We ran hybrid DFT (HSE06) on a Ti_{Mg}-V_{O} pair in magnesium oxide (MgO) (global-minimum configuration found for each charge state) (remark: not checked against measurements) and found that its Ω_rel at q = 0 is 4.4 Å3.

We ran hybrid DFT (HSE06) on the point defect Ag_{In} in indium phosphide (InP) (global-minimum configuration found for each charge state) and found that its Ω_rel for q = -2 with EF at the valence-band maximum is -3.3 Å3, its ΔV_rel (q = -2, EF = EC) is -31.7 Å3, its sensitivity of the defect formation energy to biaxial tensile strain in the (001) plane, charge state -2, electron chemical potential at the VBM is 13 meV/% and its formation energy change per unit tensile strain under [110] uniaxial stress, q = -2, EF at the valence band maximum is 7 meV/%.